* amorphous InGaZnO4 quenched at 270 K/ps, H atom (of a hydroxyl; nearest O at 1.006 and 1.55 Å; its O has Zn at 1.99 Å (which has 4 O), In at 2.17 Å (6 O), In at 2.45 Å (6 O)) at interstitial H (charge -1; as a hydroxyl; nearest metals Ga at 2.5 Å, Zn at 2.6 Å, Zn at 2.7 Å, In at 2.7 Å and Zn at 2.8 Å): HSE06 on r2SCAN geometries (remark: such values missed their lab check, which had only other elements; a learned potential made the glass; it may ionize in a larger cell; metals trap two of the electrons, and in HSE06 such forms are almost never as stable as charge +1; includes a lasting rearrangement of the glass) ²H quadrupole coupling constant C_Q 0.176 MHz, η_Q 0.03